{"compound": "In2CrMnO6", "space_group": "P1", "system": "neutral O vacancy (site 1 of 6), 30-atom cell", "method": "r2SCAN meta-GGA", "net magnetic moment of the simulation cell (spin only) [μB]": 21, "highest spin magnetic moment among all atomic sites [μB]": 3.797}
{"compound": "monoclinic CsAgTeS₃", "space_group": "P2₁/c", "system": "Mg incorporated on the Ag sublattice, 1 out of 4", "method": "DFT (PBEsol)", "remark": "doubtful", "substitution energy E_sub [eV]": -1.80}
{"compound": "rhombohedral HgGeF₆", "space_group": "R3̄", "method": "HSE06 hybrid DFT", "calculated largest gap near E_F [eV]": 4.879, "calculated HOMO-LUMO gap [eV]": 4.879}
{"compound": "Sr₂Pd₂Bi₃", "system": "(100) surface slab, around 11 Å in thickness, indices relative to the ordered structure's axes", "method": "vdW-DF-cx", "near-Fermi-level density of states (DOS, window half-width ≈ 0.2 eV) [states/eV per atom]": 0.322}
{"compound": "monoclinic Hf₂Zr₂VS₁₀", "space_group": "C2/m", "system": "Ti incorporated on the Zr sublattice, 1 out of 4", "method": "vdW-DF-cx", "remark": "doubtful: it includes the strain energy of another functional's geometry", "substitution energy E_sub [eV]": 0.52}
{"compound": "orthorhombic Pd₂CuSn", "space_group": "Pmmm", "method": "HSEsol+SOC", "calculated electronic band gap [eV]": 0.00}
{"compound": "tetragonal Hg₂ZnTe₃", "space_group": "I4̄m2", "method": "Stillinger-Weber (force field)", "lowest q = 0 optical phonon frequency ν_opt (minus sign if imaginary) [1/cm]": 44.27}
{"compound": "cubic AgAuSn(110)", "space_group": "F4̄3m", "system": "6.8 Å thick layer", "method": "rVV10", "near-Fermi-level density of states (DOS, window half-width ≈ 0.2 eV) [states/eV per atom]": 0.470}
{"compound": "cubic LiBa₂RuO₆", "space_group": "Fm3̄m", "method": "HSE06 hybrid DFT", "near-Fermi-level density of states (DOS, window half-width ≈ 0.4 eV) [states/eV per atom]": 0.290, "spin polarization ratio near the Fermi energy [%]": 99.01, "highest spin magnetic moment among all atomic sites [μB]": 0.699}
{"compound": "C15 SmRh₂", "method": "DFT (PBEsol)", "lattice parameter a [Å]": 7.489, "measured": "a = 7.492 Å (MgCu2 type, Rh-rich)"}
{"compound": "orthorhombic In₂NAs(110)", "space_group": "Pmc2₁", "system": "16.9 Å thick layer", "method": "HSE06 hybrid DFT", "calculated smallest valence-to-conduction band gap at the same k-point [eV]": 0.685}
{"compound": "ZrTi2Sn2S10", "space_group": "C2/m", "method": "r2SCAN+D3(BJ)", "lattice parameter a [Å]": 13.18, "unit cell dimension b [Å]": 3.566, "unit-cell parameter c [Å]": 13.88, "ρ [g/cm^3]": 3.796, "average nearest-neighbor distance [Å]": 2.461, "β (conventional cell) [degrees]": 92.15}
{"compound": "orthorhombic Mg₂Zn₆SeS₃Te₄", "space_group": "Fmm2", "method": "HSE06 hybrid DFT", "calculated electronic band gap [eV]": 2.14}
{"compound": "rhombohedral Fe(0001)", "space_group": "R3̄m", "system": "3.9 Å thick layer", "method": "DFT-LDA", "remark": "doubtful: it includes the strain energy of another functional's geometry", "surface energy [J/m^2]": 3.25, "measured": "Fe (phase not stated): mean surface energy 1.95 J/m² (crystal-vapor)"}
{"compound": "trigonal Ta₂NbWC₂(112̄0)", "space_group": "P3m1", "system": "6.2 Å thick layer", "method": "HSE06 hybrid DFT", "near-Fermi-level density of states (DOS, window half-width ≈ 0.2 eV) [states/eV per atom]": 0.529}
{"compound": "hexagonal Y₂Rh₃Si(101̄0)", "space_group": "P6₃/mmc", "system": "14.2 Å thick layer", "method": "r2SCAN+SOC", "near-Fermi-level density of states (DOS, window half-width ≈ 0.2 eV) [states/eV per atom]": 0.557}
{"compound": "Y2VAsO8", "space_group": "I-4m2", "system": "(100) surface, 7.1 Å film", "method": "r2SCAN meta-GGA", "surface energy [J/m^2]": 0.67}
{"compound": "monoclinic Nb₄Mo₃Ru₇", "space_group": "P2/m", "system": "Ta incorporated on the Mo sublattice (8-fold site), 1 out of 6", "method": "r2SCAN meta-GGA", "lattice parameter a [Å]": 6.851, "unit cell dimension b [Å]": 3.009, "unit-cell parameter c [Å]": 10.74, "mean distance between the dopant and its 8 nearest neighbours [Å]": 2.625, "change in average atomic volume [%]": 0.414}
{"compound": "PtNi7Ge8", "space_group": "Cm", "method": "HISS", "near-Fermi-level density of states (DOS, window half-width ≈ 0.4 eV) [states/eV per atom]": 0.207}
{"compound": "monoclinic Ti₂NiAs", "space_group": "P2₁/m", "method": "HSE06 hybrid DFT", "near-Fermi-level density of states (DOS, window half-width ≈ 0.2 eV) [states/eV per atom]": 0.487}
{"compound": "orthorhombic AuAlS₂", "space_group": "Ibam", "system": "Si incorporated on the Al sublattice, 1 out of 8", "method": "r2SCAN+D3(BJ)", "substitution energy E_sub [eV]": 3.19}
{"compound": "monoclinic TiMo₂S₆", "space_group": "Cm", "system": "nanosheet, 1 monolayer", "method": "DFT-LDA", "remark": "doubtful: it includes the strain energy of another functional's geometry", "ΔE_f [eV per atom]": -1.09}
{"compound": "tetragonal CuHg₂AlS₄", "space_group": "I4̄", "system": "In incorporated on the Hg sublattice (site 2 of 2), 1 out of 10", "method": "HSE06 hybrid DFT", "calculated largest gap near E_F [eV]": 1.261, "calculated HOMO-LUMO gap [eV]": 0.000}
{"compound": "rhombohedral CaCu₂Si(112̄0)", "space_group": "R3̄m", "system": "8.1 Å thick layer", "method": "r2SCAN meta-GGA", "surface energy [J/m^2]": 1.21}
{"compound": "orthorhombic Ag₂TeSe₄", "space_group": "Pbam", "method": "mTASK", "near-Fermi-level density of states (DOS, window half-width ≈ 0.4 eV) [states/eV per atom]": 0.382}
{"compound": "Sc3GaCN", "space_group": "P-3m1", "method": "r2SCAN meta-GGA", "near-Fermi-level density of states (DOS, window half-width ≈ 0.4 eV) [states/eV per atom]": 0.544}
{"compound": "14H polytype of PbI₂", "system": "nanosheet, 1 monolayer", "method": "rVV10", "valence band maximum below the vacuum level [eV]": 6.46}
{"compound": "monoclinic Sc₂V₂O₇(010)", "space_group": "C2/m", "system": "4.4 Å thick layer", "method": "r2SCAN+D3(BJ)", "CBM depth below vacuum [eV]": 2.69}
{"compound": "Sc4CdZnO8", "space_group": "F-43m", "system": "neutral O vacancy (next to 3 Sc and 1 Zn), 28-atom cell", "method": "HSE06 hybrid DFT", "average displacement of first-nearest-neighbor atoms away from the defect site [Å]": -0.053, "largest atomic shift in the host crystal [Å]": 0.477}
{"compound": "tetragonal HfNi₇As₂(100)", "space_group": "I4/mmm", "system": "7.4 Å thick layer", "method": "r2SCAN-L", "remark": "doubtful: it includes the strain energy of another functional's geometry", "surface energy [J/m^2]": 1.58}
{"compound": "trigonal Cd₃STe₂(112̄0)", "space_group": "P3m1", "system": "4.4 Å thick layer", "method": "WC", "remark": "doubtful: it includes the strain energy of another functional's geometry", "surface energy [J/m^2]": 0.26}
{"compound": "TiNi2Al", "space_group": "P63/mmc", "system": "Zn substituting for Al, 1 in 8", "method": "vdW-DF3-opt2", "near-Fermi-level density of states (DOS, window half-width ≈ 0.4 eV) [states/eV per atom]": 0.702}